At the LAK + Boltzmann transport with a constant relaxation time level, BiRe2O6 (space group C2/c) (r2SCAN structure, axes b < c < a) (remark: the same calculation in r2SCAN missed its lab check on Hall coefficients for a constant mean free path; so anisotropic that a polycrystal's value can lie far from the mean) shows an ordinary weak-field Hall coefficient at 295 K (negative if electron-like) (averaged over directions) of -5.80 ×10⁻¹⁰ m³/C.